Calculated properties

We ran B2GP-PLYP-D3(BJ)//ωB97X-D3(BJ) on gaseous Fe(CO)3(NCMe) (name: (acetonitrile)tricarbonyliron) (remark: not checked against measurements; spin-contaminated; the ion may have a lower form; this method's vertical and adiabatic electronic energies are in an impossible order, so at least one is poor) and found that its EA (adiabatic, to the rearranged anion) is 1.45 eV.
We ran PBE0-D3(BJ)//ωB97X-D3(BJ) on gaseous Ru(CO)4(NCMe) (name: (acetonitrile)tetracarbonylruthenium) (remark: not checked against measurements; the ion may have a lower form) and found that its adiabatic EA (anion relaxes to weakly associated fragments) is 1.46 eV.
We ran PBE0-D3(BJ)//ωB97X-D3(BJ) on gaseous ZrO2 (name: zirconium dioxide) and found that its adiabatic electron affinity E_ea is 1.62 eV.
We ran CCSD(T)//ωB97X-D3(BJ) on gaseous Rh(NH2)2 (name: diamidorhodium) (remark: not checked against measurements; a ground state's spin is unsure; this method's vertical and adiabatic electronic energies are in an impossible order, so at least one is poor) and found that its adiabatic electron affinity E_ea is 1.30 eV.
We ran PBE0-D3(BJ)//ωB97X-D3(BJ) on gaseous Co(CO)2(NO)(NH3) (name: amminedicarbonyl(nitrosyl)cobalt) (remark: not checked against measurements) and found that its adiabatic EA (anion relaxes to weakly associated fragments) is 1.02 eV and its VDE of the anion (dissociated into weakly bound fragments) is 2.29 eV.
We ran r2SCAN-D4//ωB97X-D3(BJ) on gaseous TiCl4(NCMe) (name: (acetonitrile)tetrachlorotitanium) (remark: not checked against measurements; the ion may have a lower form) and found that its adiabatic EA (anion relaxes to weakly associated fragments) is 2.49 eV.
We ran B2GP-PLYP-D3(BJ)//ωB97X-D3(BJ) on gaseous MnCp(CO)2(NH3) (name: amminedicarbonyl(cyclopentadienyl)manganese) (remark: not checked against measurements; the double hybrid and the other functionals disagree; spin-contaminated) and found that its adiabatic EA (anion relaxes to weakly associated fragments) is -0.58 eV.
We ran r2SCAN-D4//ωB97X-D3(BJ) on gaseous ZrF4(PH3) (name: tetrafluoro(phosphine)zirconium) (remark: not checked against measurements; another form is lower in this method) and found that its adiabatic EA (anion relaxes to weakly associated fragments) is 0.37 eV and its VDE of the anion (dissociated into weakly bound fragments) is 2.02 eV.
We ran CCSD(T)//ωB97X-D3(BJ) on gaseous AlMe2(OSiMe3) (name: dimethyl(trimethylsiloxo)aluminium) (remark: not checked against measurements; the ion is at best metastable) and found that its adiabatic electron affinity E_ea is 0.07 eV and its first VDE of the corresponding monoanion is 0.94 eV.
We ran ωB97M-V//ωB97X-D3(BJ) on gaseous Co(CO)(thf) (name: carbonyl(tetrahydrofuran)cobalt) (remark: not checked against measurements; the ion is at best metastable; spin-contaminated) and found that its adiabatic EA (anion relaxes to weakly associated fragments) is -0.37 eV.
We ran r2SCAN-D4//ωB97X-D3(BJ) on gaseous MoCl5(NHtBu) (name: (tert-butylamido)pentachloromolybdenum) (remark: not checked against measurements; the neutral has a lower form; this method's vertical and adiabatic electronic energies are in an impossible order, so at least one is poor) and found that its adiabatic EA (anion relaxes to weakly associated fragments) is 4.51 eV.
When gaseous Hf(SH) (name: (sulfanyl)hafnium) is calculated with CCSD(T)//ωB97X-D3(BJ) (remark: not checked against measurements; the neutral has a lower form; this method's vertical and adiabatic electronic energies are in an impossible order, so at least one is poor), the EA (adiabatic, to the rearranged anion) is 2.94 eV.
We ran PBE0-D3(BJ)//ωB97X-D3(BJ) on gaseous Mo(NtBu) (name: (tert-butylimido)molybdenum) (remark: not checked against measurements; a ground state's spin is unsure; this method's vertical and adiabatic electronic energies are in an impossible order, so at least one is poor) and found that its adiabatic electron affinity E_ea is 0.86 eV.
When gaseous Cr(CO)5(N2) (name: pentacarbonyl(dinitrogen)chromium) is calculated with B2GP-PLYP-D3(BJ)//ωB97X-D3(BJ) (remark: not checked against measurements; spin-contaminated), the adiabatic EA (anion relaxes to weakly associated fragments) is 0.71 eV and the VDE of the anion (dissociated into weakly bound fragments) is 2.05 eV.
We ran ωB97M-V//ωB97X-D3(BJ) on gaseous MgPh (name: phenylmagnesium) (remark: not checked against measurements) and found that its adiabatic electron affinity E_ea is 1.18 eV.
When gaseous GaMe2(iPr-amd) (name: (N,N'-diisopropylacetamidinato)dimethylgallium) is calculated with r2SCAN-D4//ωB97X-D3(BJ) (remark: not checked against measurements; the ion is at best metastable; a dipole-bound anion wouldn't show in this basis), the adiabatic electron affinity E_ea is -0.67 eV.
We ran ωB97M-V//ωB97X-D3(BJ) on gaseous Se(OSiMe3) (name: (trimethylsiloxo)selenium) (remark: not checked against measurements) and found that its adiabatic electron affinity E_ea is 2.01 eV.
When gaseous Ti(O)H (name: hydridooxotitanium) is calculated with r2SCAN-D4//ωB97X-D3(BJ), the adiabatic electron affinity E_ea is 1.29 eV.
When gaseous RhO (name: rhodium monoxide) is calculated with B2GP-PLYP-D3(BJ)//ωB97X-D3(BJ) (remark: this method's mean absolute error is over its lab check's limit), the adiabatic electron affinity E_ea is 1.45 eV.
When gaseous BCl2(OSiMe3) (name: dichloro(trimethylsiloxy)borane) is calculated with CCSD(T)//ωB97X-D3(BJ) (remark: not checked against measurements; the ion is at best metastable; a dipole-bound anion wouldn't show in this basis), the adiabatic electron affinity E_ea is -0.19 eV.
We ran ωB97M-V//ωB97X-D3(BJ) on gaseous W(CO)4 (name: tetracarbonyltungsten) and found that its adiabatic electron affinity E_ea is 1.85 eV.
We ran ωB97M-V//ωB97X-D3(BJ) on gaseous Sn(dmae)2 (name: bis(2-dimethylaminoethoxo)tin) (remark: not checked against measurements; the ion is at best metastable) and found that its EA (adiabatic, to the rearranged anion) is -0.35 eV and its vertical photodetachment energy of the anion in its rearranged form is 1.26 eV.
When gaseous TaOF (name: fluorooxotantalum) is calculated with CCSD(T)//ωB97X-D3(BJ) (remark: not checked against measurements; lacks much of the ion's spin-orbit lowering), the adiabatic electron affinity E_ea is 1.69 eV.
When gaseous Cr(CO)5(NCMe) (name: (acetonitrile)pentacarbonylchromium) is calculated with r2SCAN-D4//ωB97X-D3(BJ) (remark: not checked against measurements; the ion may have a lower form), the adiabatic EA (anion relaxes to weakly associated fragments) is 1.42 eV.